Calculated properties

Formula; Space group; Method; Bulk modulus [GPa]
Fe2CuBe2Al; P4/mmm; DFT (r2SCAN); 144